First-principles data

Lu2ZnO4 (space group C2/m), (100) surface, ending in O over O and Lu, from the bulk band edges by r2SCAN => valence band maximum below the vacuum level 6.59 eV
Ge2ON2 (space group Cmc21, No. 36), (1 0 0) face, a half-occupied layer of O termination above Ge, from the bulk band edges by HSE06 => valence band maximum below the vacuum level 10.70 eV
K2H7P3O9 (space group P-1), (101) surface, ending in H (out of HO) over O, H, HO, P, O (out of HO) and P, from the bulk band edges by HSE06 => valence band maximum below the vacuum level 8.03 eV
ordered BeGe0.5Si0.5As2 (space group I-4, No. 82), (1 1 0) face, As termination above BeSi, from the bulk band edges by HSE06 => valence band maximum below the vacuum level 5.49 eV
Cu2MgSiTe3S (space group Cm, No. 8), (1 1 -1) face, a half-occupied layer of Mg termination above Te, from the bulk band edges by HSE06 => valence band maximum below the vacuum level 5.25 eV
BaSr2GaO4F (space group I4/mcm, No. 140), (1 0 0) face, Sr termination above 2 O, from the bulk band edges by r2SCAN => valence band maximum below the vacuum level 4.48 eV
Ba8Bi4OF2 (space group I4/mmm, No. 139), (1 0 1) face, Ba termination above Bi, Ba and F, from the bulk band edges by HSE06 => valence band maximum below the vacuum level 2.61 eV
ZnIn2SnO6 (space group R3, No. 146), (11-20) face, O termination above O and O, from the bulk band edges by r2SCAN => valence band maximum below the vacuum level 7.38 eV
Hf2Pd2InBi (space group I-42d, No. 122), (0 0 1) face, 2 Pd termination above Hf2InBi, from the bulk band edges by r2SCAN => valence band maximum below the vacuum level 4.17 eV
BiGaF6 (space group R-3, No. 148), (11-20) face, F termination above 2 F, from the bulk band edges by r2SCAN => valence band maximum below the vacuum level 8.81 eV
SnW3(PO4)6 (space group P1, No. 1), (1 -1 1) face, 2 O termination above O, from the bulk band edges by r2SCAN+U => valence band maximum below the vacuum level 7.17 eV
CaBiS2F (space group P4/nmm, No. 129), (1 0 0) face, CaBiS2F termination above CaBiS2F, from the bulk band edges by r2SCAN+rVV10 => valence band maximum below the vacuum level 4.87 eV
TlBF4 (space group Pnma, No. 62), (1 0 1) face, Tl termination above 2 F, from the bulk band edges by r2SCAN => valence band maximum below the vacuum level 7.54 eV
Mn2Sn3O8 (space group C2/m, No. 12), (1 0 0) face, Mn termination above 2 O, from the bulk band edges by HSE06 => valence band maximum below the vacuum level 5.69 eV
KC6HO4Cl2·2H2O (space group P21/c), (10-1) surface, ending in H over O (out of CO), H (out of CHO2), KHO (out of KHOCl), Cl (out of KHOCl), H, CO, CHO2, CH2OCl, C, C2O, C2O, C, CH2OCl, CO2 (out of CHO2), C (out of CO) and KHOCl, from the bulk band edges by r2SCAN+rVV10 => valence band maximum below the vacuum level 5.90 eV
c-BN, (1 1 0) face, BN termination above BN, from the bulk band edges by HSE06 => valence band maximum below the vacuum level 7.82 eV
CuFeO(PO4) (space group Pnma), (010) surface, ending in half a plane of Cu over O, from the bulk band edges by r2SCAN+U => valence band maximum below the vacuum level 7.16 eV
CaTi5O11 (space group Pnma, No. 62), (1 0 0) face, 2 O termination above 2 Ti and 3 O, from the bulk band edges by HSE06 => valence band maximum below the vacuum level 7.37 eV
Y3Si2O8Cl (space group Pnma, No. 62), (0 1 0) face, O termination above YO, from the bulk band edges by HSE06 => valence band maximum below the vacuum level 8.52 eV
Rb3AsO4 (space group Pnma, No. 62), (0 1 1) face, Rb termination above RbO, from the bulk band edges by HSE06 => valence band maximum below the vacuum level 5.34 eV
tetragonal CsAuI3 perovskite, (1 0 1) face, a half-occupied layer of Cs termination above I, from the bulk band edges by r2SCAN+rVV10 => valence band maximum below the vacuum level 5.46 eV
MgAgAs-type ErPtSb, (1 0 0) face, a half-occupied layer of Pt termination above ErSb, from the bulk band edges by r2SCAN (remark: 4f levels left out) => valence band maximum below the vacuum level 3.92 eV
KCdCl3 (space group Pnma), (100) surface, ending in Cl over K, from the bulk band edges by HSE06 => valence band maximum below the vacuum level 8.17 eV
LaYO3 (space group Ibca, No. 73), (0 1 1) face, LaO termination above O, from the bulk band edges by HSE06 => valence band maximum below the vacuum level 5.26 eV
In3PS3 (space group Pmn21, No. 31), (0 1 0) face, InS termination above S, InS and InP, from the bulk band edges by r2SCAN+rVV10 => valence band maximum below the vacuum level 6.53 eV
Ba2PtO3 (space group Immm, No. 71), (0 0 1) face, O termination above Ba, from the bulk band edges by HSE06 => valence band maximum below the vacuum level 2.60 eV
Ba2HgS3 (space group Pnma, No. 62), (1 0 1) face, Ba termination above S, S and S, from the bulk band edges by HSE06 => valence band maximum below the vacuum level 3.96 eV
Dy3InS6 (space group Pnnm), (010) surface, ending in half a plane of In over S, from the bulk band edges by HSE06 (remark: 4f levels left out) => valence band maximum below the vacuum level 6.70 eV
HfSe2S (space group P21/m), (100) surface, ending in Se over S, from the bulk band edges by r2SCAN+rVV10 => valence band maximum below the vacuum level 5.40 eV
Ho3GaO6 (space group Cmc21, No. 36), (0 1 0) face, 2 O termination above O, from the bulk band edges by HSE06 (remark: 4f levels left out) => valence band maximum below the vacuum level 7.80 eV
Ca4PNSe (space group Cmcm, No. 63), (0 0 1) face, a half-occupied layer of Ca termination above Ca2PNSe, from the bulk band edges by HSE06 => valence band maximum below the vacuum level 2.30 eV
tetragonal LaBiOS2, (0 0 1) face, S termination above Bi, from the bulk band edges by r2SCAN+rVV10 => valence band maximum below the vacuum level 5.29 eV